Calculated properties

* ordered Li₀.₅Na₀.₅BiSe₂ [P2/m]: GW (G0W0@r2SCAN) theoretical smallest valence-to-conduction band gap at the same k-point 1.841 eV
* Ga₆Se₅S [P3m1]: N12-SX theoretical smallest valence-to-conduction band gap at the same k-point 1.974 eV
* ordered Ba₀.₅Sr₀.₅Al₂S₄ [C222]: HSE theoretical smallest valence-to-conduction band gap at the same k-point 4.908 eV
* R-niobium(V) oxide, biaxial ε∥ = +0.75%, (100) plane: DD-r2SCANH theoretical smallest valence-to-conduction band gap at the same k-point 5.402 eV [expt.: unstrained Nb2O5 (orthorhombic, Pbam): band gap 3.5 eV]
* SrO2 [C2/c], +2.25% shear strain between [010] and [001]: HSE theoretical smallest valence-to-conduction band gap at the same k-point 5.408 eV, total energy per atom referenced to zero strain 0.922 meV per atom, shearing stress 0.828 GPa
* ordered AuScTe₀.₂₅Se₁.₇₅ [Pm], keeping the Au₄In₄TeSe₇ lattice: HSE (remark: doubtful: a control may not isolate what it is meant to, or may not be quite as described) theoretical smallest valence-to-conduction band gap at the same k-point 1.880 eV
* C28H14Cl2N4 [P-1], +0.75% biaxial strain in the (001) plane: HSE06+D3(BJ) (remark: doubtful: the k-mesh, or the interpolation on it, may be too coarse) theoretical smallest valence-to-conduction band gap at the same k-point 0.251 eV
* ordered CuInS₀.₅Se₁.₅ [P1]: HSEsol theoretical smallest valence-to-conduction band gap at the same k-point 0.762 eV [expt.: CuInS0.5Se1.5 (alloy, I-42d): band gap 1.0 eV (film, spray pyrolysis)]
* Cs₂TiClBr₅ [I4mm]: GGA-PBEsol theoretical smallest valence-to-conduction band gap at the same k-point 1.499 eV
* LiTaOsSn [F-43m]: HSE theoretical smallest valence-to-conduction band gap at the same k-point 2.189 eV, mh* (harmonic average over directions) 0.459 m0
* RuP4 [C2221]: HSE12 theoretical smallest valence-to-conduction band gap at the same k-point 2.182 eV, mh* (harmonic average over directions) 0.391 m0 [expt.: RuP4 (r, CdP4 type, P21/c): band gap 0.38 eV (powder, 300 to 500 K, thermal gap, twice the resistivity activation energy, resistivity vs temperature)]
* InSeO₃H [P-1], keeping the InSeO₃F lattice: B1WC theoretical smallest valence-to-conduction band gap at the same k-point 3.731 eV
* Ti₂N₂S [Cmc2₁], ε_[001] = -2%, uniaxial: evGW0@PBEsol theoretical smallest valence-to-conduction band gap at the same k-point 3.137 eV
* MgSiSe₃ [C2/c]: WC theoretical smallest valence-to-conduction band gap at the same k-point 1.514 eV
* Pb₆S₅Se [C2/m], ε_[100] = +0.8%, uniaxial: HSE theoretical smallest valence-to-conduction band gap at the same k-point 0.882 eV, total energy per atom referenced to zero strain 0.319 meV per atom, uniaxial stress σ (positive in tension) 0.518 GPa
* C₁₃H₁₁Br₂N₂Sb [Cm]: DD-RSH-CAM theoretical smallest valence-to-conduction band gap at the same k-point 4.479 eV
* carbon dioxide-III [Cmce]: HSE06+D3 theoretical smallest valence-to-conduction band gap at the same k-point 8.759 eV
* ramsdellite-type titanium dioxide, ε = +2.4% along [001], all other strain components zero: r2SCAN+D3(BJ) theoretical smallest valence-to-conduction band gap at the same k-point 3.083 eV [expt.: unstrained TiO2 (anatase, I41/amd): smallest direct gap 3.5 eV]
* CuC2N3 [Pnma]: r²SCAN theoretical smallest valence-to-conduction band gap at the same k-point 2.952 eV
* C10H18Br2N4S2Sn [P-1], -2.4% uniaxial strain along [010]: HSE06+D3(BJ) (remark: doubtful: the cells may differ in a second way, such as a distortion that only some of them made, so their differences needn't come from the stated change) theoretical smallest valence-to-conduction band gap at the same k-point 4.546 eV
* YGaH4F2 [I4/mmm]: EV93 theoretical smallest valence-to-conduction band gap at the same k-point 3.564 eV
* KAgHgS₂ [C2/m], biaxial ε∥ = +3%, (010) plane: GW (G0W0@HSE06) theoretical smallest valence-to-conduction band gap at the same k-point 1.489 eV
* ScTlS₂ [R-3m]: HSE theoretical smallest valence-to-conduction band gap at the same k-point 2.629 eV, mh* (harmonic average over directions) 0.319 m0
* ordered In₀.₇₅Ga₀.₂₅Sb [I-42m], ε_[110] = +1%, uniaxial: HSEsol theoretical smallest valence-to-conduction band gap at the same k-point 0.162 eV